Simulation summary

[PBE0@PBE] PbGe2SiS5 (Cm), using the PbGe2SiSe5 cell parameters: calculated Eg = 2.40 eV
[rSCAN] GaB5N6 (P-62m): calculated Eg = 4.39 eV
[LDA] CdCuAl4O8 (F-43m): calculated Eg = 0.00 eV
[LDA] CdYRbN2 (P-4m2) (remark: doubtful: the gap is so narrow that the bands may be crossed or inverted): calculated Eg = 0.09 eV
[r2SCAN+rVV10] CdFeO2 (P4/mmm): calculated Eg = 0.00 eV
[AM05] ZrSiC2 (P63mc): calculated Eg = 0.78 eV
[HSE06+D3(BJ)] BiK3O3 (P213), under biaxial strain of -2.25% in the (111) plane: calculated Eg = 4.43 eV
[BLYP] B8 magnesium telluride, under biaxial strain of +1% in the (10-10) plane: calculated Eg = 0.87 eV [experimental value: unstrained MgTe (zincblende, F-43m): band gap = 3.4 eV (direct, low temperature)]